Computed values

formula	symmetry	system	method	remark	result	measured
rhombohedral BaTiO3	No. 160	fluorine dopant on an oxygen site	DD-RSH-CAM	this method missed its lab check	(+/0) donor level above the valence band 3.87 eV; (+/0) donor level below the conduction band 1.43 eV	-
monoclinic HfO2	-	magnesium dopant on a hafnium site	r2SCAN with HSE06 band edges + a polaron self-interaction correction	a charge may not be stable; the host's gap may be too narrow; the carriers probably lie mostly on the host's atoms	(-/2-) double acceptor level above the valence band 1.31 eV; (-/2-) double acceptor level below the conduction band 4.37 eV	-
CdI2-type HfS2	-	interstitial sodium atom	r2SCAN+rVV10 with HSE06 band edges + a hydrogenic model with r2SCAN's band mass	a lower state may be missing	(+/0) donor level above the valence band 1.83 eV; (+/0) donor level below the conduction band 0.02 eV	-
Te adatom on free-standing monolayer 2H-WS2	-	-	r2SCAN+rVV10	such values missed their lab check	(+/0) donor level above the valence band -0.23 eV; (+/0) donor level below the conduction band 2.20 eV; Fermi-level position of the +1/0 charge-state transition, with the vacuum level as zero -6.18 eV; (0/-) acceptor level above the valence band 2.31 eV; (0/-) acceptor level below the conduction band -0.34 eV; Fermi-level position of the 0/-1 charge-state transition, with the vacuum level as zero -3.64 eV	-
H interstitial inside the layer of free-standing monolayer 1T-ZrS2	-	-	dielectric-dependent range-separated hybrid r2SCAN	depends on the cell's size; the same atoms are lower as another defect; one charge is never the lowest in HSE06 (negative U); such values missed their lab check	(0/-) acceptor level above the valence band 1.23 eV; (0/-) acceptor level below the conduction band 1.63 eV; Fermi-level position of the 0/-1 charge-state transition, with the vacuum level as zero -6.28 eV	-
single N-for-O substitution in amorphous-phase Ga2O3	-	O site, originally CN = 3 with r(O–Ga) = 1.86, 1.89, 1.96 Å	r²SCAN	a learned potential made the glass; not checked against measurements, and a related check on crystals missed; one site in one model	(+/-) transition level above the valence band 0.82 eV	-
baddeleyite (ZrO2)	-	zirconium vacancy, net spin moment: 1 μB for charge -1, 0 μB for charge -2, metastable defect configuration for charge -1	r²SCAN	one charge is never the lowest (negative U); this method missed its lab check	(-/2-) double acceptor level above the valence band 1.25 eV; (-/2-) double acceptor level below the conduction band 2.90 eV	-
zircon (ZrSiO4)	-	silicon vacancy complexed with an oxygen vacancy, lowest-energy configuration for each charge state	DD-r2SCAN	not checked against measurements	(2-/3-) triple acceptor level above the valence band 6.44 eV; pressure coefficient of the energy separation from the VBM up to the (-2/-3) level 16 meV/GPa; pressure coefficient of the (-2/-3) transition level relative to the conduction band, as depth below the CBM 11 meV/GPa	-
InGaZnO4	No. 10	oxygen vacancy complexed with an aluminum dopant on a gallium site, ordered cation arrangement, at the O site with 1 Ga and 3 In nearest neighbours, mean distance 2.15 Å, net magnetization 1 μB in charge state +1 and 0 μB in charge state 0, metastable structure in charge state 0	DD-r2SCAN	one charge is never the lowest (negative U); the pair isn't bound at some charges	(+/0) donor level above the valence band 3.49 eV; (+/0) donor level below the conduction band 0.59 eV	-
cubic AlP	-	hydrogen dopant on a phosphorus site	r2SCAN with HSE06 band edges	a charge may not be stable	(0/-) acceptor level above the valence band 2.23 eV; (0/-) acceptor level below the conduction band 0.06 eV	-
an adatom of Au on free-standing monolayer 1T-PtSe2	-	-	r2SCAN+rVV10+SOC	depends on the cell's size; such values missed their lab check	(0/-) acceptor level above the valence band 1.11 eV; (0/-) acceptor level below the conduction band 0.28 eV; Fermi-level position of the 0/-1 charge-state transition, with the vacuum level as zero -4.64 eV	-
bixbyite In2O3	Ia-3	interstitial Ag	HSE06	a lower state may be missing; less sure for a partly filled d or f shell; the host's gap may be too narrow; this method missed its lab check	(2+/+) double donor level above the valence band 0.60 eV; (2+/+) double donor level below the conduction band 2.00 eV	-
Ti interstitial within a freestanding 2H-MoS2 monolayer	-	-	dielectric-dependent range-separated hybrid r2SCAN	such values missed their lab check	(-/2-) double acceptor level above the valence band 2.87 eV; (-/2-) double acceptor level below the conduction band -0.12 eV; Fermi-level position of the -1/-2 charge-state transition, with the vacuum level as zero -3.79 eV	-
B-Ta2O5	C2/c	Zr on Ta's site	r2SCAN with HSE06 band edges + a polaron self-interaction correction	less sure for a partly filled d or f shell; a charge may not be stable; the host's gap is unsure; this method missed its lab check	(+/0) donor level above the valence band 0.80 eV; (+/0) donor level below the conduction band 3.94 eV; (0/-) acceptor level above the valence band 0.82 eV; (0/-) acceptor level below the conduction band 3.92 eV	-
YAG (Y3Al5O12)	-	carbon dopant on an yttrium site	HSE06	the carriers may be the host's own; a charge may not be stable; the host's gap may be too narrow; this method missed its lab check	(2-/3-) triple acceptor level above the valence band 5.95 eV; (2-/3-) triple acceptor level below the conduction band 0.34 eV	-
Dy2O3	Ia-3	interstitial B	HSE06	a lower state may be missing; the host's gap may be too narrow; this method missed its lab check; 4f levels left out	(3+/+) transition level above the valence band 3.89 eV; (3+/+) transition level below the conduction band 1.58 eV; (+/0) donor level above the valence band 4.54 eV; (+/0) donor level below the conduction band 0.94 eV; (0/-) acceptor level above the valence band 4.87 eV; (0/-) acceptor level below the conduction band 0.60 eV	-
zinc-blende GeSi	-	nickel dopant on a germanium site	r2SCAN with HSE06 band edges	less sure for a partly filled d or f shell; this method missed its lab check	(0/-) acceptor level above the valence band 0.51 eV; (0/-) acceptor level below the conduction band 0.59 eV	-
α-quartz SiO2	P3221	Cu on Si's site, net spin 3 μB at charge 0 and 2 μB at charge -1	HSE06	-	(0/-) acceptor level above the valence band 1.96 eV; (0/-) acceptor level below the conduction band 5.86 eV	-
an adatom of Y on free-standing monolayer 2H-MoTe2	-	-	dielectric-dependent range-separated hybrid r2SCAN	the defect holds the carrier little better than the perfect sheet does; such values missed their lab check	(0/-) acceptor level above the valence band 1.71 eV; (0/-) acceptor level below the conduction band 0.20 eV; Fermi-level position of the 0/-1 charge-state transition, with the vacuum level as zero -3.69 eV	-
alpha-Al2O3	-	iron dopant on an aluminum site, net spin moment: 3 μB for charge +2, 2 μB for charge +1	r²SCAN	this method missed its lab check	(2+/+) double donor level above the valence band 0.41 eV; (2+/+) double donor level below the conduction band 6.74 eV	-
GeSi3	P-4m2	Ta on Si's site, an ordered alloy, on the 2g site with 2 Si + 2 Ge neighbours at a mean 2.38 Å	HSE06	spin-orbit coupling matters here, and is left out; less sure for a partly filled d or f shell; this method missed its lab check	(+/0) donor level above the valence band 0.36 eV; (+/0) donor level below the conduction band 0.56 eV; (0/-) acceptor level above the valence band 0.71 eV; (0/-) acceptor level below the conduction band 0.22 eV	-
HfZrO4	No. 4	copper dopant on a hafnium site, atomically ordered alloy	r2SCAN with HSE06 band edges	less sure for a partly filled d or f shell; the carriers may be the host's own; a charge may not be stable; the host's gap may be too narrow; this method missed its lab check	(3+/+) transition level above the valence band 0.60 eV; (3+/+) transition level below the conduction band 5.10 eV	-
amorphous La2Si2O7 with one added Cu atom	-	lowest-energy site per supercell, averaged over supercells	PBEsol on r2SCAN geometries	not checked against measurements; a learned potential made the glass	(2+/+) double donor level above the valence band 1.27 eV; (+/-) transition level above the valence band 3.17 eV	-
3C-SiC	F-43m	Zn on C's site	HSE06	a charge may not be stable	(0/-) acceptor level above the valence band 2.21 eV; (0/-) acceptor level below the conduction band 0.02 eV	-
β-Si3N4	P63/m	P on Si's site next to P on Si's site, in its lowest form at each charge	HSE06	not checked against measurements	(0/2-) transition level above the valence band 4.59 eV; pressure coefficient of the energy separation from the VBM up to the (0/-2) level 17 meV/GPa; pressure coefficient of the (0/-2) transition level relative to the conduction band, as depth below the CBM -3 meV/GPa	-
GaN	-	rhenium dopant on a gallium site, net spin moment: 2 μB for charge +2, 1 μB for charge +1	HSE06	-	(2+/+) double donor level above the valence band 2.03 eV; (2+/+) double donor level below the conduction band 1.19 eV	-
cubic BAs	F-43m	Sb on B's site	G₀W₀@r2SCAN + r2SCAN relaxation energies	not converged with the cell's size; not checked against measurements	(+/0) donor level above the valence band 1.56 eV	-
monolayer 1T-ZrSe2 (free-standing) containing O2_Se	-	-	HSE06	the same atoms are lower as another defect; such values missed their lab check	(0/2-) transition level above the valence band 0.72 eV; (0/2-) transition level below the conduction band 0.49 eV; Fermi-level position of the 0/-2 charge-state transition, with the vacuum level as zero -5.46 eV	-
excess In atom dissolved in fluorosilicate glass (SiOF) at 7% F	-	lowest-energy site per supercell, averaged over supercells	PBEsol on r2SCAN geometries	not checked against measurements; the glass is a bond-switching model	(+/0) donor level above the valence band 4.92 eV	-
wurtzite BeO	P63mc	interstitial Co	DD-RSH-CAM	a lower state may be missing; the guest may have taken a host atom's site; less sure for a partly filled d or f shell; the host's gap may be too wide; this method missed its lab check	(3+/2+) triple donor level above the valence band 1.75 eV; (3+/2+) triple donor level below the conduction band 9.92 eV; (2+/+) double donor level above the valence band 5.88 eV; (2+/+) double donor level below the conduction band 5.80 eV	-
isolated O adatom on an unsupported MoSi2N4 monolayer	-	-	r2SCAN+rVV10+SOC	such values missed their lab check	(+/0) donor level above the valence band -0.44 eV; (+/0) donor level below the conduction band 2.34 eV; Fermi-level position of the +1/0 charge-state transition, with the vacuum level as zero -5.91 eV; (0/-) acceptor level above the valence band 0.48 eV; (0/-) acceptor level below the conduction band 1.42 eV; Fermi-level position of the 0/-1 charge-state transition, with the vacuum level as zero -5.00 eV	-
Si	-	interstitial manganese atom, net spin moment: 5 μB for charge +2, 4 μB for charge +1	DD-r2SCAN	-	(2+/+) double donor level above the valence band 0.30 eV; (2+/+) double donor level below the conduction band 0.84 eV	Si (Fd-3m): defect level above the valence band = 0.25 eV (for Mn, double donor (+/++), interstitial), defect level above the valence band = 0.27 eV (for Mn, double donor, interstitial)